Computed values

[ωB97M-V//ωB97X-D3(BJ)] gas-phase dissociation Si(vinyl)Cl⁻ → SiCl⁻ + C2H3 (remark: not checked against measurements): D(0 K) = 3.56 eV